First-principles data

We ran r²SCAN+rVV10 on the cesium copper magnesium chloride Cs₂CuMgCl₅ (Cmc2₁) and found that its nearest-neighbour Cu–Cl distance is 2.22 Å, its nearest-neighbour Mg–Cl distance is 2.40 Å and its nearest-neighbour Cs–Cl distance is 3.34 Å.
We ran r2SCAN meta-GGA on the niobium cobalt boride Nb₃Co₅B₂ (P4/mbm) and found that its nearest-neighbour Co–B distance is 2.08 Å, its nearest-neighbour Nb–Co distance is 2.55 Å and its nearest-neighbour Nb–B distance is 2.57 Å.
We ran r2SCAN meta-GGA on K₂BrF₈ (C2/m) and found that its nearest-neighbour Br–F distance is 1.86 Å, its shortest F–F distance is 1.98 Å and its nearest-neighbour K–F distance is 2.60 Å.
When the Ti-Bi compound Ti₃Bi (Cmcm) is calculated with r2SCAN meta-GGA, the shortest Ti–Ti distance is 2.71 Å and the nearest-neighbour Ti–Bi distance is 2.89 Å.
We ran r²SCAN+rVV10 on the palladium gold bromide PdAuBr₄ (P1̄) and found that its nearest-neighbour Pd–Br distance is 2.44 Å and its nearest-neighbour Au–Br distance is 2.54 Å.
When WPt8Zn2 (C2/m) is calculated with r2SCAN meta-GGA, the nearest-neighbour Pt–Zn distance is 2.66 Å, the nearest-neighbour W–Pt distance is 2.72 Å and the shortest Pt–Pt distance is 2.73 Å.
When Cs2Hg3Br8 (Cm) is calculated with r²SCAN+rVV10, the nearest-neighbour Hg–Br distance is 2.50 Å and the nearest-neighbour Cs–Br distance is 3.58 Å.
When the thallium zinc chloride Tl₃ZnCl₅ (I4/mcm) is calculated with r²SCAN+rVV10, the nearest-neighbour Zn–Cl distance is 2.26 Å and the nearest-neighbour Tl–Cl distance is 3.12 Å.
We ran r2SCAN meta-GGA on the Mn-Pd-Au compound Mn₃Pd₃Au₂ (Cmmm) and found that its nearest-neighbour Mn–Pd distance is 2.69 Å and its nearest-neighbour Mn–Au distance is 2.77 Å.
When the neodymium gold phosphide Nd₂AuP₃ (Pnma) is calculated with r2SCAN meta-GGA, the shortest P–P distance is 2.19 Å, the nearest-neighbour Au–P distance is 2.45 Å and the nearest-neighbour Nd–P distance is 2.92 Å.
We ran r2SCAN meta-GGA on Ni₁₂GeSi₃ (P4/mmm) and found that its shortest Ni–Ni distance is 2.44 Å, its nearest-neighbour Ni–Si distance is 2.44 Å and its nearest-neighbour Ni–Ge distance is 2.46 Å.
We ran r2SCAN meta-GGA on the scandium nickel silicide ScNi₄Si₂ (P4₂/mnm) and found that its nearest-neighbour Ni–Si distance is 2.28 Å and its nearest-neighbour Sc–Si distance is 2.74 Å.
When Cs4KAu5 (P4/mmm) is calculated with r2SCAN meta-GGA, the shortest Au–Au distance is 3.09 Å, the nearest-neighbour K–Au distance is 3.36 Å and the nearest-neighbour Cs–Au distance is 3.69 Å.
When the zirconium platinum antimonide Zr₅PtSb₃ (P6₃/mcm) is calculated with r2SCAN meta-GGA, the nearest-neighbour Zr–Pt distance is 2.76 Å, the shortest Zr–Zr distance is 2.91 Å and the nearest-neighbour Zr–Sb distance is 2.99 Å.
We ran r2SCAN meta-GGA on the La-Sn compound La₃Sn₂ (P4/mbm) and found that its shortest Sn–Sn distance is 3.00 Å and its nearest-neighbour La–Sn distance is 3.37 Å.
We ran r²SCAN+rVV10 on C12H15N3O7S (P21) and found that its nearest-neighbour O–S distance is 1.46 Å.
When AgHfSi₂O₇ (C2) is calculated with r2SCAN meta-GGA, the nearest-neighbour Si–O distance is 1.61 Å, the nearest-neighbour Hf–O distance is 2.00 Å and the nearest-neighbour Ag–O distance is 2.21 Å.
When Rh2(SeO3)3 (P63/m) is calculated with r2SCAN meta-GGA, the nearest-neighbour Se–O distance is 1.68 Å and the nearest-neighbour Rh–O distance is 2.00 Å.
We ran r2SCAN meta-GGA on the lithium tantalum oxide LiTaO₃ (P2₁3) and found that its nearest-neighbour Ta–O distance is 1.94 Å and its nearest-neighbour Li–O distance is 2.03 Å.
We ran r2SCAN meta-GGA on the Y-Rh-Pt-In compound Y₂Rh₃PtIn₂ (P3m1) and found that its nearest-neighbour Rh–In distance is 2.70 Å, its nearest-neighbour Pt–In distance is 2.74 Å, its nearest-neighbour Y–Rh distance is 2.96 Å and its nearest-neighbour Y–Pt distance is 2.97 Å.
When YPdPt (Cmcm) is calculated with r2SCAN meta-GGA, the nearest-neighbour Y–Pd distance is 2.74 Å and the nearest-neighbour Pd–Pt distance is 2.79 Å.
We ran r2SCAN meta-GGA on V2WPt5 (Pbam) and found that its nearest-neighbour V–Pt distance is 2.71 Å, its shortest Pt–Pt distance is 2.72 Å and its nearest-neighbour W–Pt distance is 2.72 Å.
We ran r²SCAN+rVV10 on the calcium cerium actinium phosphide CaCeAc₂P₄ (P2/m) and found that its nearest-neighbour Ce–P distance is 2.87 Å, its nearest-neighbour Ca–P distance is 2.97 Å and its nearest-neighbour Ac–P distance is 3.06 Å.
We ran r²SCAN+U+rVV10 on FeSb(PO₄)₂ (P2₁/m) and found that its nearest-neighbour P–O distance is 1.52 Å, its nearest-neighbour Fe–O distance is 1.88 Å and its nearest-neighbour Sb–O distance is 1.98 Å.
We ran r²SCAN+rVV10 on the calcium gold antimonide Ca₅Au₂Sb₅ (C2/m) and found that its nearest-neighbour Au–Sb distance is 2.71 Å, its shortest Sb–Sb distance is 3.03 Å, its nearest-neighbour Ca–Au distance is 3.18 Å and its nearest-neighbour Ca–Sb distance is 3.18 Å.
When the manganese indium chromium selenide Mn₂InCr₃Se₈ (R3̄m) is calculated with r2SCAN meta-GGA, the nearest-neighbour Mn–Se distance is 2.51 Å, the nearest-neighbour Cr–Se distance is 2.56 Å and the nearest-neighbour In–Se distance is 2.71 Å.
When Rb₃Tb₃TeS₈ (R3̄m) is calculated with r²SCAN+rVV10, the nearest-neighbour Te–S distance is 2.69 Å, the nearest-neighbour Tb–S distance is 2.75 Å and the nearest-neighbour Rb–S distance is 3.31 Å.
We ran r²SCAN+rVV10 on the magnesium zinc indium bromide MgZnInBr₅ (C2/c) and found that its nearest-neighbour Zn–Br distance is 2.40 Å, its nearest-neighbour Mg–Br distance is 2.56 Å and its nearest-neighbour In–Br distance is 3.19 Å.
We ran r2SCAN meta-GGA on the lithium strontium cobalt nitride LiSr₂Co₂N₃ (C2/c) and found that its nearest-neighbour Co–N distance is 1.82 Å, its nearest-neighbour Li–N distance is 1.98 Å and its nearest-neighbour Sr–N distance is 2.54 Å.
When the cesium yttrium plutonium selenide Cs₃YPu₂Se₆ (C2/m) is calculated with r²SCAN+rVV10, the nearest-neighbour Y–Se distance is 2.89 Å, the nearest-neighbour Pu–Se distance is 2.94 Å and the nearest-neighbour Cs–Se distance is 3.57 Å.
We ran r2SCAN meta-GGA on the palladium plutonium oxide PdPuO₄ (P2₁/c) and found that its nearest-neighbour Pd–O distance is 2.00 Å and its nearest-neighbour Pu–O distance is 2.03 Å.
We ran r2SCAN meta-GGA on the V-Ga compound V₇Ga₃ (C2/m) and found that its nearest-neighbour V–Ga distance is 2.55 Å and its shortest V–V distance is 2.61 Å.